DFT results

According to r²SCAN+rVV10, Rb4BaAs2 (space group Pnma) has a density of 3.46 g/cm3, an energy relative to competing phases of 37 meV/atom, a cohesive energy per atom of 2.30 eV/atom and a N(EF) of 0.14 per eV per atom.

At the r²SCAN+rVV10 level, rhombohedral Rb2NdScSe4 (space group R3m) shows a V/N of 29.9 Å^3/atom.